Calculated properties

At the PBE0-D3(BJ)//ωB97X-D3(BJ) level, the gas-phase ion-pair formation e⁻ + InMe(OiPr) → InMe⁻ + OiPr⁺ (rearranged) + e⁻ (remark: not checked against measurements) shows a 0 K thermochemical limit for the reaction of 7.30 eV.